{"compound": "H1 I1 K1 Li1", "space_group": "P4mm", "system": "(100) biaxial strain, ε∥ = +3%, ε⊥ = 0", "method": "PBE+D3(BJ)", "energy relative to the unstrained cell [meV/atom]": 7.033, "mean in-plane stress, positive in tension [GPa]": 1.326}
{"compound": "Ga4 S1 Se1 Te2", "space_group": "P3m1", "system": "biaxially strained by -2.4% in the (0001) plane", "method": "DFT-LDA", "energy relative to the unstrained cell [meV/atom]": 9.955, "mean in-plane stress, positive in tension [GPa]": -2.723}
{"compound": "Ge2 Pb3 Te5", "space_group": "R3̄m", "system": "(101̄0) biaxial strain, ε∥ = +2%, ε⊥ = 0", "method": "PET-OMat-S (machine-learned potential)", "energy relative to the unstrained cell [meV/atom]": 7.433, "mean in-plane stress, positive in tension [GPa]": 1.742}
{"compound": "YScO3", "space_group": "P63/mmc", "system": "+1.2% biaxial strain in the (10-10) plane", "method": "PET-MAD-S 1.6 (machine-learned potential)", "energy relative to the unstrained cell [meV/atom]": 2.656, "mean in-plane stress, positive in tension [GPa]": 2.646}